- gas-phase reaction between Al(C2H5)3 and atomic F yielding Al(CH3CH)(C2H5)2 and HF by abstraction: ωB97X-D3(BJ) C-H distance (reacting bond in the first reactant) 1.11 Å, C-H Mayer bond order (reacting bond in the first reactant) 0.90, Hirshfeld charge on the Al in the first reactant 0.57 e, Hirshfeld charge on the C at the reaction site in the first reactant -0.26 e
- pre-abstraction complex for W(CH3)6 + OH → W(CH2)(CH3)5 + H2O (gas phase), multiplicity: doublet: ωB97X-D3(BJ) C-H distance (bond that the reaction breaks) 1.10 Å, C-H Mayer bond order (bond that the reaction breaks) 0.93, O-H distance (bond that the reaction forms) 2.33 Å, O-H Mayer bond order (bond that the reaction forms) 0.00